Simulation summary

AgTaO3 (R-3)
functional: GGA-PBEsol
magnetic moment: 0.00 μB per atom

dihafnium sulfide (P63/mmc), compare: mixture
functional: RPBE against the same mixture
RPBE energy relative to the mixture of competing phases: -40 meV/atom

Sr2Ca2Fe4O9 (I4/mmm)
functional: r²SCAN
calculated density: 4.82 g/cc
cohesive energy of the solid: 5.38 eV per atom

InAl4P5 (I-4)
functional: HSE
calculated lowest direct bandgap: 2.78 eV

Cs2NiFeO4 (I-4)
functional: r2SCAN+U
E(lowest non-FM order) − E(FM): -423 meV per magnetic atom

RbNaGa2Te4 (C222)
functional: HSEsol
calculated lowest direct bandgap: 1.29 eV
calculated density: 4.98 g/cc
energy above the convex hull of competing phases: 81 meV/atom

CsUTiTe5 (Pmma)
functional: r2SCAN+rVV10
ΔH_f: -1.02 eV per atom

Rb2FeO3 (Cmcm)
functional: r2SCAN+U
calculated density: 3.82 g/cc
energy above the convex hull of competing phases: 51 meV/atom